Pca2₁ ZrO2 with 6.25% Ti on the cation sites, single-domain (111) epitaxial film at -2% in-plane biaxial strain, single Zr30Ti2O64 SQS, 1 ∥ long axis, 3 ∥ polarization defined relative to the fluorite phase by LDA (remark: not checked against measurements) → elastic constant C11 439 GPa, elastic constant C22 399 GPa, elastic constant C33 358 GPa, elastic constant C23 134 GPa, elastic constant C13 142 GPa, elastic constant C12 191 GPa
La–Al co-doped polar o-phase ZrO2 (Pca2_1) with La on 3.12% and Al on 3.12% of cation sites, compensated by vacancies on 1.56% of O sites, cell and ions relaxed to zero stress, single Zr30LaAlO63 SQS cell, single-domain state, 1 along the long axis, 3 along P measured from the fluorite phase by r²SCAN (remark: not checked against measurements) → elastic constant C11 336 GPa, elastic constant C22 341 GPa, elastic constant C33 341 GPa, elastic constant C23 109 GPa, elastic constant C13 96 GPa, elastic constant C12 125 GPa
wurtzite-type AlN with scandium substituted on 27.1% of the cation sites, single-domain (0001) epitaxial film, 0% biaxial strain, alloy modeled by one Al35Sc13N48 SQS by r²SCAN+rVV10 (remark: not checked against measurements) → elastic constant C11 327 GPa, elastic constant C12 148 GPa, elastic constant C13 131 GPa, elastic constant C33 242 GPa, elastic constant C44 104 GPa
silicon-doped wurtzite AlN (6.25% of the cation sites) with 2.08% compensating cation vacancies, single-domain (0001) epitaxial film, -3% biaxial strain, alloy modeled by one Al44Si3N48 SQS by GGA-PBEsol (remark: not checked against measurements) → elastic constant C11 420 GPa, elastic constant C12 175 GPa, elastic constant C13 108 GPa, elastic constant C33 427 GPa, elastic constant C44 94 GPa
wurtzite-type Al0.75Sc0.25N with yttrium substituted on 8.33% of the cation sites, single-domain (0001) epitaxial film, +2% biaxial strain, alloy modeled by one Al32Sc12Y4N48 SQS by LDA (remark: not checked against measurements) → elastic constant C11 277 GPa, elastic constant C12 143 GPa, elastic constant C13 133 GPa, elastic constant C33 168 GPa, elastic constant C44 109 GPa
wurtzite-type AlN with neodymium substituted on 33.3% of the cation sites, 0 GPa, Al32Nd16N48 quasirandom supercell, single configuration, one polar domain by r²SCAN (remark: not checked against measurements) → elastic constant C11 220 GPa, elastic constant C12 115 GPa, elastic constant C13 106 GPa, elastic constant C33 237 GPa, elastic constant C44 54 GPa
aluminum-doped wurtzite Zn0.67Mg0.33O (8.33% of the cation sites) with 4.17% compensating cation vacancies, 0 GPa, Zn26Mg16Al4O48 quasirandom supercell, single configuration, one polar domain by GGA-PBEsol (remark: not checked against measurements) → elastic constant C11 188 GPa, elastic constant C12 106 GPa, elastic constant C13 94 GPa, elastic constant C33 148 GPa, elastic constant C44 39 GPa
polar orthorhombic (Pca21) ZrO2 with Nb on 6.25% of the cation sites and N on 3.12% of the anion sites, stress-free, one quasi-random Zr30Nb2O62N2 cell, single domain, axis 1 the long one and 3 along the polarization as counted from fluorite by GGA-PBEsol (remark: not checked against measurements) → elastic constant C11 357 GPa, elastic constant C22 374 GPa, elastic constant C33 369 GPa, elastic constant C23 126 GPa, elastic constant C13 109 GPa, elastic constant C12 139 GPa